DFT results

crystal & case & theory & remark & shortest distance from the molecule's N to the surface's H [Å] & net Bader charge of the adsorbed molecule [e] \\
\hline
SiOCH model surface of methylated a-SiO2 (2.8 Si-CH3/nm², 1.4 OH/nm²) & bis(dimethylamino)dimethylsilane adsorbed, 1.45 nm² supercell & r²SCAN+rVV10 & one patch of a glass that a learned potential made; the slab may have a lower form & 1.60 & 0.10 \\